Relaxed structures from a DFT study of Pd at the Σ5 (001) twist grain boundary in bcc Mo

They can include metastable forms and reference structures, such as a clean host or a free molecule. Learned potentials proposed many of the starting structures, and made any amorphous part.

A periodic cell (Mo163Pd), relaxed in r2SCAN with the first 32 atoms held:
164
Lattice="9.9636 0 0 0 9.9636 0 -1.9842 1.9842 26.1971" pbc="T T T"
Mo 8.542 0.077 0
Mo 5.398 1.915 0
Mo 3.56 5.059 0
Mo 0.416 6.897 0
Mo 2.547 2.244 0.391
Mo 6.412 4.729 0.389
Mo 7.529 7.226 0.391
Mo 1.431 9.711 0.389
Mo 3.637 0.346 1.726
Mo 0.344 1.646 1.73
Mo 8.619 5.328 1.726
Mo 5.326 6.629 1.73
Mo 7.367 2.426 1.924
Mo 4.48 3.487 1.946
Mo 1.596 4.55 1.923
Mo 2.384 7.408 1.924
Mo 9.462 8.469 1.946
Mo 6.578 9.532 1.923
Mo 4.986 2.981 24.251
Mo 1.066 5.079 24.274
Mo 3.925 5.868 24.273
Mo 0.004 7.963 24.251
Mo 6.049 10.062 24.274
Mo -1.057 10.85 24.273
Mo 1.845 2.138 24.471
Mo -1.837 3.827 24.467
Mo 6.827 7.12 24.471
Mo 3.145 8.81 24.467
Mo 6.228 4.914 25.808
Mo -1.239 6.03 25.807
Mo 1.246 9.896 25.808
Mo 3.743 11.012 25.807
Mo 8.488 0.498 3.419
Mo 5.456 1.502 3.413
Mo 2.481 2.457 3.402
Mo 9.463 3.49 3.411
Mo 6.479 4.526 3.396
Mo 3.504 5.481 3.42
Mo 0.475 6.482 3.414
Mo 7.467 7.439 3.401
Mo 4.481 8.472 3.409
Mo 1.497 9.507 3.398
Mo 3.486 0.493 4.946
Mo 5.475 6.493 4.942
Mo 0.493 1.511 4.951
Mo 7.467 2.498 4.984
Mo 4.481 3.493 5.002
Mo 1.495 4.489 4.995
Mo 8.468 5.478 4.951
Mo 2.485 7.479 4.99
Mo 9.468 8.475 5.002
Mo 6.483 9.471 4.994
Mo 5.475 1.503 6.542
Mo 6.47 4.496 6.537
Mo 4.486 8.476 6.545
Mo 1.491 9.478 6.544
Mo 8.47 0.502 6.559
Mo 2.486 2.501 6.553
Mo 9.464 3.495 6.553
Mo 3.485 5.485 6.556
Mo 0.496 6.485 6.553
Mo 7.474 7.477 6.551
Mo 0.501 1.507 8.102
Mo 7.468 2.501 8.107
Mo 4.477 3.493 8.145
Mo 8.453 5.489 8.109
Mo 5.475 6.486 8.092
Mo 2.498 7.477 8.117
Mo 6.479 9.484 8.147
Mo 3.485 10.479 8.103
Mo 1.486 4.506 8.157
Mo -0.492 8.469 8.152
Mo 5.485 1.504 9.639
Mo 2.502 2.57 9.73
Mo -0.489 3.499 9.689
Mo 6.42 4.486 9.672
Mo 3.464 5.457 9.72
Mo 0.492 6.488 9.681
Mo 7.482 7.531 9.701
Mo 4.507 8.485 9.679
Mo 1.488 9.491 9.687
Mo 8.472 10.435 9.709
Mo 5.489 6.51 11.127
Mo 0.511 1.513 11.152
Mo 7.588 2.554 11.163
Mo 8.326 5.415 11.171
Mo 2.603 7.571 11.178
Mo 3.411 10.427 11.17
Mo 1.299 4.676 11.389
Mo -0.321 8.306 11.372
Mo 6.303 9.644 11.374
Pd 4.859 3.018 11.717
Mo 3.602 5.207 12.632
Mo 2.411 2.751 12.69
Mo 7.419 7.74 12.705
Mo 8.538 10.196 12.7
Mo -0.402 3.027 13.13
Mo 6.377 4.947 13.125
Mo 4.615 7.975 13.137
Mo 1.372 9.94 13.142
Mo 6.778 2.013 13.505
Mo -0.759 5.902 13.473
Mo 1.781 7.01 13.457
Mo 4.22 10.85 13.518
Mo 4.859 3.091 14.842
Mo 1.132 4.834 14.819
Mo -0.122 8.08 14.823
Mo 6.131 9.8 14.837
Mo 1.947 1.888 15.004
Mo 7.97 3.975 15.031
Mo 4.036 6.022 14.97
Mo 6.918 6.859 15.025
Mo 2.988 8.936 15.026
Mo -0.921 11.032 15.033
Mo 6.947 1.971 16.502
Mo 0.003 2.995 16.505
Mo 2.996 3.964 16.487
Mo 5.985 4.941 16.513
Mo -0.956 5.966 16.499
Mo 1.961 6.95 16.489
Mo 4.978 7.963 16.504
Mo 7.98 8.946 16.503
Mo 1.009 9.924 16.512
Mo 4.029 10.939 16.505
Mo 4.977 2.972 18.042
Mo 1.012 4.964 18.042
Mo -0.003 7.955 18.042
Mo 5.993 9.941 18.048
Mo 2 1.97 18.089
Mo 7.978 3.967 18.097
Mo 3.992 5.961 18.073
Mo 6.98 6.953 18.091
Mo 2.994 8.945 18.092
Mo -0.987 10.944 18.087
Mo 6.978 1.98 19.64
Mo 0.006 2.976 19.649
Mo 2.995 3.967 19.639
Mo -0.991 5.964 19.647
Mo 1.996 6.961 19.637
Mo 4.987 7.957 19.647
Mo 7.977 8.95 19.643
Mo 3.992 10.943 19.648
Mo 5.986 4.964 19.655
Mo 1.007 9.945 19.654
Mo 1.989 1.982 21.247
Mo 4.987 2.977 21.194
Mo 1.002 4.973 21.201
Mo 3.99 5.961 21.206
Mo 6.97 6.963 21.249
Mo 0.006 7.958 21.193
Mo 3.005 8.951 21.25
Mo 5.984 9.955 21.202
Mo -0.991 10.943 21.21
Mo 7.987 3.97 21.251
Mo 6.977 2.003 22.778
Mo 0.005 2.979 22.787
Mo 2.997 3.954 22.783
Mo 6.021 4.976 22.8
Mo -1.028 5.962 22.796
Mo 1.995 6.984 22.778
Mo 4.986 7.96 22.787
Mo 7.978 8.936 22.784
Mo 1.04 9.958 22.8
Mo 3.954 10.944 22.797

A periodic cell (Mo163Pd), relaxed in r2SCAN with the first 32 atoms held:
164
Lattice="9.9636 0 0 0 9.9636 0 -1.9842 1.9842 26.1971" pbc="T T T"
Mo 8.542 0.077 0
Mo 5.398 1.915 0
Mo 3.56 5.059 0
Mo 0.416 6.897 0
Mo 2.547 2.244 0.391
Mo 6.412 4.729 0.389
Mo 7.529 7.226 0.391
Mo 1.431 9.711 0.389
Mo 3.637 0.346 1.726
Mo 0.344 1.646 1.73
Mo 8.619 5.328 1.726
Mo 5.326 6.629 1.73
Mo 7.367 2.426 1.924
Mo 4.48 3.487 1.946
Mo 1.596 4.55 1.923
Mo 2.384 7.408 1.924
Mo 9.462 8.469 1.946
Mo 6.578 9.532 1.923
Mo 4.986 2.981 24.251
Mo 1.066 5.079 24.274
Mo 3.925 5.868 24.273
Mo 0.004 7.963 24.251
Mo 6.049 10.062 24.274
Mo -1.057 10.85 24.273
Mo 1.845 2.138 24.471
Mo -1.837 3.827 24.467
Mo 6.827 7.12 24.471
Mo 3.145 8.81 24.467
Mo 6.228 4.914 25.808
Mo -1.239 6.03 25.807
Mo 1.246 9.896 25.808
Mo 3.743 11.012 25.807
Mo 8.487 0.493 3.417
Mo 5.457 1.496 3.412
Mo 2.484 2.451 3.399
Mo 9.463 3.486 3.409
Mo 6.478 4.519 3.395
Mo 3.505 5.476 3.418
Mo 0.474 6.478 3.411
Mo 7.465 7.433 3.399
Mo 4.482 8.467 3.409
Mo 1.498 9.502 3.395
Mo 3.488 0.486 4.948
Mo 0.494 1.503 4.944
Mo 8.469 5.469 4.946
Mo 5.475 6.485 4.946
Mo 7.468 2.487 4.985
Mo 4.484 3.484 5
Mo 1.499 4.481 4.994
Mo 2.486 7.47 4.986
Mo 9.466 8.466 5.003
Mo 6.481 9.462 4.995
Mo 5.476 1.491 6.549
Mo 2.491 2.49 6.549
Mo -0.495 3.482 6.547
Mo 6.473 4.482 6.539
Mo 0.494 6.473 6.547
Mo 7.471 7.467 6.549
Mo 4.485 8.464 6.544
Mo 1.489 9.466 6.538
Mo 3.49 5.473 6.557
Mo 8.47 10.454 6.558
Mo 0.498 1.491 8.096
Mo 7.479 2.486 8.11
Mo 8.464 5.473 8.101
Mo 5.481 6.473 8.106
Mo 2.493 7.468 8.111
Mo 3.481 10.461 8.108
Mo 4.486 3.476 8.154
Mo 1.496 4.49 8.153
Mo -0.5 8.455 8.158
Mo 6.475 9.469 8.156
Mo 5.474 1.498 9.677
Mo 2.496 2.529 9.702
Mo -0.479 3.477 9.684
Mo 6.46 4.472 9.672
Mo 3.492 5.452 9.707
Mo 0.496 6.463 9.672
Mo 7.474 7.5 9.701
Mo 4.503 8.464 9.669
Mo 1.473 9.471 9.672
Mo 8.456 10.412 9.705
Mo 0.5 1.498 11.147
Mo 7.566 2.53 11.174
Mo 8.376 5.41 11.168
Mo 5.498 6.476 11.17
Mo 2.574 7.585 11.155
Mo 3.378 10.376 11.194
Mo 4.625 3.341 11.377
Mo 1.363 4.654 11.376
Mo -0.308 8.284 11.393
Mo 6.257 9.655 11.382
Mo 2.426 2.752 12.71
Mo 3.577 5.28 12.692
Mo 7.404 7.697 12.689
Mo 8.504 10.19 12.675
Mo 6.507 4.774 12.996
Mo -0.428 3.053 13.1
Pd 4.602 8.09 13.096
Mo 1.287 9.992 13.214
Mo 6.718 2.017 13.513
Mo -0.733 5.913 13.481
Mo 1.807 7.059 13.504
Mo 4.208 10.893 13.503
Mo 4.818 3.159 14.81
Mo 1.165 4.852 14.82
Mo -0.132 8.103 14.823
Mo 6.163 9.751 14.815
Mo 1.93 1.899 15.03
Mo 7.982 3.983 15.049
Mo 4.101 6.059 15.041
Mo 6.902 6.864 15.001
Mo 2.997 8.985 15.026
Mo -0.952 11.047 15.02
Mo 6.933 1.977 16.494
Mo -0.004 3.004 16.512
Mo 2.984 3.981 16.518
Mo 5.99 4.957 16.52
Mo -0.952 5.98 16.496
Mo 1.972 6.976 16.491
Mo 4.984 7.987 16.526
Mo 7.979 8.958 16.513
Mo 0.991 9.944 16.523
Mo 4.018 10.958 16.498
Mo 4.974 2.984 18.038
Mo 1.009 4.981 18.044
Mo -0.006 7.97 18.042
Mo 5.988 9.959 18.042
Mo 1.991 1.984 18.096
Mo 7.973 3.983 18.101
Mo 3.988 5.976 18.085
Mo 6.979 6.965 18.089
Mo 2.99 8.965 18.092
Mo -0.995 10.962 18.086
Mo 6.973 1.99 19.639
Mo 2.991 3.978 19.648
Mo -0.991 5.975 19.648
Mo 1.992 6.974 19.639
Mo 7.973 8.959 19.647
Mo 3.986 10.955 19.649
Mo 0.001 2.988 19.651
Mo 5.984 4.973 19.658
Mo 4.983 7.969 19.652
Mo 1.001 9.957 19.658
Mo 4.985 2.985 21.193
Mo 0.999 4.982 21.201
Mo 3.988 5.969 21.21
Mo 6.968 6.971 21.248
Mo 0.003 7.967 21.196
Mo 5.981 9.964 21.201
Mo -0.995 10.951 21.211
Mo 1.988 1.989 21.251
Mo 7.985 3.977 21.253
Mo 3.003 8.958 21.251
Mo 6.974 2.007 22.78
Mo 0.004 2.983 22.79
Mo 2.996 3.958 22.786
Mo 6.02 4.981 22.801
Mo -1.031 5.968 22.798
Mo 1.994 6.988 22.779
Mo 4.986 7.965 22.789
Mo 7.977 8.94 22.785
Mo 1.037 9.961 22.801
Mo 3.951 10.948 22.798

A periodic cell (Mo163Pd), relaxed in r2SCAN with the first 32 atoms held:
164
Lattice="9.9636 0 0 0 9.9636 0 -1.9842 1.9842 26.1971" pbc="T T T"
Mo 8.542 0.077 0
Mo 5.398 1.915 0
Mo 3.56 5.059 0
Mo 0.416 6.897 0
Mo 2.547 2.244 0.391
Mo 6.412 4.729 0.389
Mo 7.529 7.226 0.391
Mo 1.431 9.711 0.389
Mo 3.637 0.346 1.726
Mo 0.344 1.646 1.73
Mo 8.619 5.328 1.726
Mo 5.326 6.629 1.73
Mo 7.367 2.426 1.924
Mo 4.48 3.487 1.946
Mo 1.596 4.55 1.923
Mo 2.384 7.408 1.924
Mo 9.462 8.469 1.946
Mo 6.578 9.532 1.923
Mo 4.986 2.981 24.251
Mo 1.066 5.079 24.274
Mo 3.925 5.868 24.273
Mo 0.004 7.963 24.251
Mo 6.049 10.062 24.274
Mo -1.057 10.85 24.273
Mo 1.845 2.138 24.471
Mo -1.837 3.827 24.467
Mo 6.827 7.12 24.471
Mo 3.145 8.81 24.467
Mo 6.228 4.914 25.808
Mo -1.239 6.03 25.807
Mo 1.246 9.896 25.808
Mo 3.743 11.012 25.807
Mo 8.487 0.494 3.422
Mo 5.456 1.496 3.413
Mo 2.484 2.453 3.403
Mo 9.463 3.485 3.41
Mo 6.478 4.519 3.399
Mo 3.505 5.475 3.417
Mo 0.475 6.479 3.413
Mo 7.466 7.434 3.399
Mo 4.482 8.468 3.411
Mo 1.496 9.503 3.396
Mo 3.484 0.489 4.947
Mo 8.468 5.468 4.947
Mo 5.475 6.486 4.942
Mo 0.493 1.503 4.963
Mo 7.47 2.487 4.988
Mo 4.484 3.486 5.003
Mo 1.498 4.48 4.994
Mo 2.486 7.472 4.986
Mo 9.464 8.468 5.001
Mo 6.478 9.463 4.995
Mo -0.492 3.482 6.544
Mo 6.476 4.483 6.544
Mo 0.494 6.475 6.548
Mo 4.482 8.468 6.549
Mo 1.486 9.47 6.538
Mo 5.476 1.494 6.551
Mo 2.488 2.489 6.561
Mo 3.491 5.47 6.559
Mo 7.468 7.474 6.551
Mo 8.472 10.455 6.569
Mo 7.488 2.486 8.116
Mo 8.455 5.485 8.093
Mo 5.478 6.475 8.091
Mo 2.502 7.462 8.099
Mo 6.458 9.467 8.149
Mo 3.468 10.462 8.109
Mo 0.495 1.493 8.15
Mo 4.501 3.478 8.152
Mo 1.495 4.492 8.155
Mo -0.5 8.453 8.158
Mo -0.479 3.518 9.646
Mo 1.476 9.428 9.637
Mo 5.48 1.493 9.674
Mo 2.544 2.563 9.716
Mo 6.467 4.47 9.682
Mo 3.484 5.437 9.712
Mo 0.497 6.474 9.662
Mo 7.475 7.508 9.709
Mo 4.493 8.477 9.689
Mo 8.414 10.381 9.722
Pd 0.5 1.487 11.132
Mo 5.481 6.473 11.14
Mo 7.655 2.538 11.161
Mo 8.365 5.403 11.172
Mo 2.592 7.54 11.169
Mo 3.303 10.406 11.162
Mo 4.718 3.296 11.403
Mo 1.284 4.669 11.395
Mo -0.285 8.278 11.393
Mo 6.242 9.651 11.405
Mo 2.432 2.755 12.649
Mo 3.542 5.197 12.674
Mo 7.42 7.75 12.672
Mo 8.527 10.192 12.652
Mo 6.337 4.982 13.163
Mo 4.632 7.963 13.163
Mo -0.304 3.026 13.257
Mo 1.298 9.928 13.266
Mo 6.768 2.032 13.454
Mo -0.773 5.929 13.474
Mo 1.778 7.021 13.472
Mo 4.198 10.916 13.456
Mo 4.862 3.105 14.821
Mo 1.126 4.837 14.817
Mo -0.122 8.106 14.823
Mo 6.104 9.839 14.817
Mo 1.946 1.901 15.014
Mo 7.97 3.98 15.007
Mo 4.04 6.061 15.019
Mo 6.926 6.882 15.019
Mo 2.997 8.968 15.005
Mo -0.945 11.043 15.014
Mo 6.944 1.983 16.49
Mo -0.007 3.002 16.513
Mo 2.992 3.98 16.495
Mo 5.985 4.958 16.509
Mo -0.958 5.976 16.497
Mo 1.962 6.97 16.493
Mo 4.981 7.986 16.504
Mo 7.974 8.963 16.495
Mo 1.008 9.943 16.518
Mo 4.022 10.961 16.494
Mo 4.975 2.987 18.041
Mo 1.01 4.976 18.043
Mo -0.009 7.969 18.04
Mo 5.99 9.958 18.044
Mo 1.996 1.983 18.088
Mo 7.974 3.982 18.09
Mo 3.994 5.973 18.08
Mo 6.975 6.968 18.087
Mo 2.992 8.958 18.09
Mo -0.991 10.958 18.08
Mo 6.975 1.988 19.637
Mo 0.002 2.985 19.649
Mo 2.992 3.977 19.64
Mo -0.992 5.973 19.646
Mo 1.993 6.971 19.638
Mo 4.984 7.967 19.648
Mo 7.974 8.958 19.64
Mo 3.99 10.956 19.645
Mo 5.986 4.973 19.654
Mo 1.004 9.956 19.655
Mo 1.988 1.988 21.248
Mo 4.986 2.984 21.194
Mo 7.985 3.977 21.25
Mo 1 4.981 21.2
Mo 3.988 5.969 21.206
Mo 6.97 6.97 21.246
Mo 0.004 7.966 21.193
Mo 3.004 8.958 21.249
Mo 5.982 9.963 21.201
Mo -0.993 10.95 21.207
Mo 6.976 2.006 22.779
Mo 0.004 2.982 22.787
Mo 2.996 3.958 22.783
Mo 6.02 4.98 22.8
Mo -1.029 5.966 22.796
Mo 1.994 6.987 22.779
Mo 4.986 7.964 22.787
Mo 7.978 8.939 22.783
Mo 1.039 9.961 22.8
Mo 3.953 10.948 22.797

A slab (Mo163Pd), relaxed in r2SCAN with the first 32 atoms held:
164
Lattice="9.9636 0 0 0 9.9636 0 0 0 38.3" pbc="T T F"
Mo 6.091 0.108 15.738
Mo 8.925 0.887 15.743
Mo 5.013 2.987 15.703
Mo 1.109 5.09 15.738
Mo 3.943 5.869 15.743
Mo 0.031 7.969 15.703
Mo 1.841 2.189 15.95
Mo 8.189 3.787 15.952
Mo 6.823 7.171 15.95
Mo 3.207 8.769 15.952
Mo 3.747 1.057 17.239
Mo 6.282 4.921 17.241
Mo 8.729 6.039 17.239
Mo 1.3 9.903 17.241
Mo 6.525 2.136 17.725
Mo 3.495 3.86 17.706
Mo 1.543 7.118 17.725
Mo 8.477 8.842 17.706
Mo 9.441 1.721 18.032
Mo 0.591 4.265 18.031
Mo 4.458 6.703 18.032
Mo 5.572 9.247 18.031
Mo 1.653 2.368 19.405
Mo 8.374 3.621 19.4
Mo 6.635 7.35 19.405
Mo 3.392 8.603 19.4
Mo 7.506 0.505 19.589
Mo 4.61 1.551 19.585
Mo 5.417 4.436 19.588
Mo 2.524 5.487 19.589
Mo 9.592 6.533 19.585
Mo 0.435 9.418 19.588
Mo 9.122 1.025 6.546
Pd 2.042 2.021 6.471
Mo 1.06 5.076 6.548
Mo 7.114 7.135 6.529
Mo 9.898 7.752 6.514
Mo 2.984 9.098 6.545
Mo 5.973 9.819 6.541
Mo 4.999 2.988 6.562
Mo 7.954 3.941 6.558
Mo 4.015 5.908 6.555
Mo 4.063 0.96 7.922
Mo 7.007 1.986 7.898
Mo 9.94 3.003 7.905
Mo 3.06 4.035 7.927
Mo 6.012 4.976 7.923
Mo 2.037 6.983 7.916
Mo 5.007 7.959 7.923
Mo 8.022 8.988 7.941
Mo 1.015 9.934 7.924
Mo 8.991 5.946 7.96
Mo 9.007 1.001 9.547
Mo 2.032 2 9.511
Mo 5.016 2.988 9.547
Mo 0.036 7.96 9.54
Mo 7.989 3.975 9.576
Mo 1.031 4.978 9.55
Mo 4.026 5.981 9.566
Mo 7.006 6.973 9.565
Mo 3.029 8.967 9.556
Mo 6.022 9.962 9.555
Mo 1.04 0.007 11.089
Mo 4.008 0.998 11.094
Mo 7.007 1.991 11.089
Mo 0.04 2.984 11.08
Mo 3.024 3.98 11.086
Mo 6.013 4.981 11.107
Mo 8.998 5.968 11.115
Mo 2.028 6.981 11.092
Mo 5.017 7.976 11.095
Mo 8.019 8.965 11.098
Mo 6.011 0.007 12.676
Mo 9.004 0.987 12.678
Mo 2.018 1.995 12.7
Mo 5.016 2.99 12.668
Mo 8.016 3.978 12.725
Mo 1.029 4.991 12.677
Mo 4.02 5.968 12.679
Mo 6.999 6.978 12.726
Mo 0.032 7.97 12.663
Mo 3.034 8.963 12.723
Mo 1.071 0.009 14.25
Mo 7.007 2.011 14.226
Mo 0.036 2.989 14.213
Mo 3.026 3.964 14.223
Mo 2.025 6.994 14.226
Mo 5.016 7.97 14.221
Mo 8.008 8.947 14.227
Mo 3.978 0.987 14.251
Mo 6.054 4.987 14.258
Mo 8.963 5.969 14.259
Mo 2.523 0.504 21.051
Mo 9.501 1.536 21.055
Mo 6.527 2.494 21.066
Mo 3.5 3.496 21.064
Mo 0.528 4.454 21.054
Mo 7.505 5.486 21.051
Mo 4.519 6.518 21.054
Mo 1.545 7.475 21.066
Mo 8.482 8.478 21.064
Mo 5.51 9.437 21.054
Mo 1.528 2.488 22.621
Mo 8.5 3.502 22.622
Mo 6.51 7.469 22.621
Mo 3.518 8.484 22.622
Mo 7.503 0.504 22.658
Mo 4.518 1.502 22.658
Mo 5.509 4.49 22.658
Mo 2.522 5.486 22.658
Mo 9.499 6.483 22.658
Mo 0.527 9.472 22.658
Mo 2.521 0.502 24.197
Mo 9.497 1.506 24.197
Mo 6.511 2.498 24.196
Mo 3.518 3.491 24.202
Mo 0.531 4.489 24.196
Mo 7.503 5.484 24.197
Mo 4.515 6.488 24.196
Mo 1.53 7.479 24.196
Mo 8.5 8.473 24.202
Mo 5.513 9.471 24.196
Mo 7.502 0.508 25.804
Mo 4.522 1.502 25.803
Mo 1.528 2.497 25.782
Mo 8.497 3.492 25.795
Mo 5.512 4.488 25.802
Mo 2.52 5.489 25.804
Mo 9.504 6.484 25.803
Mo 6.51 7.478 25.782
Mo 3.515 8.474 25.795
Mo 0.53 9.47 25.802
Mo 2.522 0.495 27.344
Mo 9.487 1.502 27.342
Mo 6.509 2.497 27.317
Mo 3.529 3.493 27.344
Mo 0.53 4.501 27.341
Mo 7.503 5.476 27.344
Mo 4.505 6.484 27.342
Mo 1.527 7.479 27.317
Mo 8.511 8.474 27.344
Mo 5.512 9.482 27.341
Mo 1.526 2.496 28.9
Mo 6.508 7.478 28.9
Mo 7.484 0.514 28.982
Mo 4.525 1.522 28.984
Mo 8.492 3.475 28.982
Mo 5.531 4.481 28.982
Mo 2.502 5.496 28.982
Mo 9.507 6.503 28.984
Mo 3.511 8.457 28.982
Mo 0.55 9.463 28.982
Mo 6.51 2.499 30.324
Mo 1.528 7.481 30.324
Mo 2.536 0.634 30.422
Mo 9.626 1.487 30.421
Mo 3.389 3.509 30.423
Mo 0.515 4.361 30.42
Mo 7.517 5.616 30.422
Mo 4.645 6.469 30.421
Mo 8.371 8.491 30.423
Mo 5.497 9.343 30.419
Mo 1.526 2.499 31.805
Mo 6.508 7.481 31.805

A slab (Mo163Pd), relaxed in r2SCAN with the first 32 atoms held:
164
Lattice="9.9636 0 0 0 9.9636 0 0 0 38.3" pbc="T T F"
Mo 6.091 0.108 15.738
Mo 8.925 0.887 15.743
Mo 5.013 2.987 15.703
Mo 1.109 5.09 15.738
Mo 3.943 5.869 15.743
Mo 0.031 7.969 15.703
Mo 1.841 2.189 15.95
Mo 8.189 3.787 15.952
Mo 6.823 7.171 15.95
Mo 3.207 8.769 15.952
Mo 3.747 1.057 17.239
Mo 6.282 4.921 17.241
Mo 8.729 6.039 17.239
Mo 1.3 9.903 17.241
Mo 6.525 2.136 17.725
Mo 3.495 3.86 17.706
Mo 1.543 7.118 17.725
Mo 8.477 8.842 17.706
Mo 9.441 1.721 18.032
Mo 0.591 4.265 18.031
Mo 4.458 6.703 18.032
Mo 5.572 9.247 18.031
Mo 1.653 2.368 19.405
Mo 8.374 3.621 19.4
Mo 6.635 7.35 19.405
Mo 3.392 8.603 19.4
Mo 7.506 0.505 19.589
Mo 4.61 1.551 19.585
Mo 5.417 4.436 19.588
Mo 2.524 5.487 19.589
Mo 9.592 6.533 19.585
Mo 0.435 9.418 19.588
Mo 8.893 0.965 6.546
Mo 2.056 2.13 6.547
Mo 5.053 2.857 6.544
Mo 8.113 4.192 6.518
Mo 0.907 4.826 6.522
Pd 6 9.935 6.468
Mo 4.05 6.037 6.556
Mo 6.966 6.898 6.555
Mo 0.11 8.002 6.553
Mo 3.04 8.974 6.564
Mo 1.033 0.009 7.901
Mo 3.979 1.026 7.924
Mo 7.024 2.024 7.92
Mo 0.019 2.967 7.941
Mo 3.033 3.995 7.922
Mo 6.003 4.975 7.918
Mo 2.03 6.981 7.92
Mo 4.984 7.92 7.926
Mo 8.066 8.951 7.909
Mo 9.012 6.005 7.96
Mo 9 0.985 9.547
Mo 5.013 2.988 9.543
Mo 6.008 9.96 9.499
Mo 2.017 1.998 9.568
Mo 8.006 3.993 9.555
Mo 1.033 4.987 9.552
Mo 4.018 5.967 9.566
Mo 7.008 6.98 9.563
Mo 0.052 7.98 9.56
Mo 3.026 8.965 9.562
Mo 1.036 0.003 11.1
Mo 4.024 0.994 11.094
Mo 7.005 1.987 11.077
Mo 0.024 2.989 11.098
Mo 3.027 3.978 11.094
Mo 6.016 4.977 11.104
Mo 8.998 5.99 11.114
Mo 2.031 6.976 11.097
Mo 5.018 7.974 11.087
Mo 8.002 8.968 11.08
Mo 6.012 0.011 12.655
Mo 9.003 0.987 12.678
Mo 2.016 1.999 12.723
Mo 5.014 2.99 12.668
Mo 8.016 3.981 12.719
Mo 1.028 4.992 12.678
Mo 4.022 5.97 12.68
Mo 6.998 6.978 12.725
Mo 0.035 7.973 12.668
Mo 3.034 8.962 12.725
Mo 7.006 2.012 14.22
Mo 0.034 2.99 14.221
Mo 3.026 3.965 14.227
Mo 2.024 6.995 14.229
Mo 5.017 7.973 14.218
Mo 8.008 8.948 14.221
Mo 1.071 0.009 14.256
Mo 3.981 0.989 14.252
Mo 6.053 4.99 14.255
Mo 8.958 5.968 14.259
Mo 2.522 0.504 21.052
Mo 9.5 1.537 21.055
Mo 6.526 2.494 21.066
Mo 3.499 3.496 21.064
Mo 0.528 4.455 21.055
Mo 7.504 5.486 21.051
Mo 4.519 6.519 21.054
Mo 1.544 7.476 21.066
Mo 8.481 8.478 21.064
Mo 5.51 9.437 21.054
Mo 1.527 2.488 22.621
Mo 8.499 3.503 22.622
Mo 6.509 7.47 22.621
Mo 3.517 8.485 22.622
Mo 7.503 0.505 22.658
Mo 4.517 1.502 22.659
Mo 5.508 4.491 22.658
Mo 2.521 5.487 22.658
Mo 9.499 6.484 22.659
Mo 0.526 9.472 22.658
Mo 2.52 0.503 24.197
Mo 9.496 1.507 24.197
Mo 6.51 2.498 24.196
Mo 3.517 3.492 24.203
Mo 0.53 4.49 24.196
Mo 7.502 5.485 24.197
Mo 4.514 6.489 24.197
Mo 1.529 7.48 24.196
Mo 8.499 8.474 24.203
Mo 5.512 9.472 24.196
Mo 7.5 0.509 25.804
Mo 4.521 1.504 25.803
Mo 1.527 2.498 25.782
Mo 8.496 3.493 25.796
Mo 5.51 4.489 25.802
Mo 2.519 5.491 25.804
Mo 9.502 6.485 25.803
Mo 6.508 7.48 25.782
Mo 3.514 8.475 25.796
Mo 0.528 9.471 25.803
Mo 2.52 0.496 27.345
Mo 9.485 1.503 27.342
Mo 6.507 2.499 27.317
Mo 3.528 3.494 27.345
Mo 0.528 4.502 27.341
Mo 7.502 5.478 27.345
Mo 4.504 6.485 27.342
Mo 1.526 7.48 27.317
Mo 8.509 8.476 27.345
Mo 5.51 9.484 27.341
Mo 1.524 2.497 28.899
Mo 6.506 7.479 28.899
Mo 7.482 0.515 28.982
Mo 4.523 1.523 28.984
Mo 8.491 3.476 28.983
Mo 5.53 4.482 28.982
Mo 2.501 5.497 28.982
Mo 9.505 6.505 28.984
Mo 3.509 8.458 28.983
Mo 0.548 9.464 28.982
Mo 6.508 2.501 30.324
Mo 1.526 7.482 30.324
Mo 2.534 0.637 30.422
Mo 9.624 1.489 30.421
Mo 3.386 3.51 30.424
Mo 0.514 4.363 30.42
Mo 7.515 5.618 30.422
Mo 4.642 6.471 30.421
Mo 8.368 8.492 30.424
Mo 5.495 9.345 30.42
Mo 1.524 2.501 31.806
Mo 6.505 7.483 31.806
